First-principles data

According to r2SCAN + SOC, p-type carriers in rubidium bromate (RbBrO3) (R3m, #160) has a Seebeck coefficient S at T = 600 K and doping concentration 1e+18 cm⁻³ of 732 μV/K, a Seebeck coefficient S at T = 600 K and doping concentration 1e+19 cm⁻³ of 534 μV/K, a Seebeck coefficient S at T = 600 K and doping concentration 1e+20 cm⁻³ of 338 μV/K and a Seebeck coefficient S at T = 600 K and doping concentration 1e+21 cm⁻³ of 165 μV/K.
According to HSE06 + SOC, n-type conduction in C4H14Li2O12P4 (C2/c, #15) has a Seebeck coefficient S at T = 600 K and doping concentration 1e+18 cm⁻³ of -542 μV/K, a Seebeck coefficient S at T = 600 K and doping concentration 1e+19 cm⁻³ of -345 μV/K, a Seebeck coefficient S at T = 600 K and doping concentration 1e+20 cm⁻³ of -162 μV/K and a Seebeck coefficient S at T = 600 K and doping concentration 1e+21 cm⁻³ of -38 μV/K.